{"compound": "splitting of chemisorbed Ru(C₂H₄) into a ruthenium adatom and adsorbed C₂H₄ on Ru(101̄1)", "method": "harmonic transition-state theory on r2SCAN+rVV10//rev-vdW-DF2", "remark": "the same calculation in rev-vdW-DF2 missed its lab check on barriers; DFT didn't follow the whole path", "log10 of the forward rate coefficient in s⁻¹ at 200 °C": 9.1, "log10 of the forward rate coefficient in s⁻¹ at 300 °C": 9.5, "log10 of the forward rate coefficient in s⁻¹ at 400 °C": 9.9, "log10 of the site-normalized backward rate constant in s⁻¹ at unit coverages, 300 °C": 8.9}
{"compound": "P-doped SiGe (F-43m, 6.25% of Si sites substituted, 1.5×10²¹ cm⁻³)", "system": "ordered alloy, periodically repeated neutral dopants, lattice constants fixed at the undoped r2SCAN values, no SOC", "method": "LAK on r2SCAN geometries", "remark": "not checked against measurements; the sampled k-points may miss some valleys", "Fermi level relative to the conduction band minimum [eV]": 0.323}
{"compound": "monoclinic HfO2", "space_group": "P21/c", "system": "Pb on Hf's site, net spin 1 μB at charge -1 and 0 μB at charge -2", "method": "HSE06", "remark": "one charge is never the lowest (negative U); such values missed their lab check", "emission bandwidth at 0 K for electron capture by a center of charge -1 [eV]": 0.58}
{"compound": "H/MoSi₂(112) (tetragonal, Si termination, Mo precoverage 19.4 nm⁻²)", "system": "1.24 nm² surface supercell", "method": "rev-vdW-DF2", "remark": "an adsorbed state may be short-lived", "smallest bond length between H of the adsorbate and Mo of the surface [angstrom]": 1.98}